Y₃IrAu₂In₃ (space group No. 189) was studied in vdW-DF-C09 (remark: doubtful: it includes the strain energy of another functional's geometry), where its formation energy equals -0.76 eV per atom. PdNiSn (space group No. 11) was studied in hybrid DFT (HSE06) (remark: doubtful: it includes the strain energy of another functional's geometry), where its formation energy equals -0.45 eV per atom. Within PET-OMat-S (machine-learned potential), Fe₃CoB₄ (space group No. 8) is found to have a formation energy of -0.36 eV per atom. Ba₈Cu₃Au₃Zn₂ (space group No. 42) was studied in hybrid DFT (HSE06), where its formation energy equals -0.31 eV per atom. A two-dimensional structure of V₃CrSe₈ (space group No. 166) (layer number N = 1) was studied in PET-OMat-S (machine-learned potential) (remark: doubtful: it includes the strain energy of another functional's geometry), where its formation energy equals -0.63 eV per atom. Ca₃Mg₃In₂Ga (space group No. 189) was studied in DFT-PBEsol, where its formation energy equals -0.37 eV per atom. Within BEEF-vdW, RuCo4In2Ga (space group I4mm) (remark: doubtful: it includes the strain energy of another functional's geometry) is found to have a formation energy of 0.16 eV per atom. Within r2SCAN+rVV10, TaNiGe (space group No. 62) is found to have a formation energy of -0.47 eV per atom. Within DFT (LDA), Hf₂SiGeO₈ (space group No. 119) is found to have a formation energy of -3.30 eV per atom. Ag8Sb (space group I4/mmm) was studied in WC (remark: doubtful: it includes the strain energy of another functional's geometry), where its formation energy equals 0.02 eV per atom. TiNi (space group No. 63) was studied in r2SCAN+rVV10, where its formation energy equals -0.39 eV per atom. When TiNi (B2, Pm-3m) is measured, the formation enthalpy is -68 kJ/mol. Within DFT (LDA), TiSnS₄ (space group No. 14) is found to have a formation energy of -0.82 eV per atom. Within LAK, AlIn4GaP4As2 (space group Cm) (remark: doubtful: it includes the strain energy of another functional's geometry) is found to have a formation energy of -0.48 eV per atom. Ba₂Y₂Te₃SeH₂ (space group No. 69) was studied in DFT (r2SCAN), where its formation energy equals -1.57 eV per atom. Zr₆TiV₃Ag₂ (space group No. 107) was studied in DFT-PBEsol (remark: doubtful), where its formation energy equals 0.06 eV per atom. V3WCo4Ge4 (space group Pm) was studied in r2SCAN+rVV10, where its formation energy equals -0.19 eV per atom.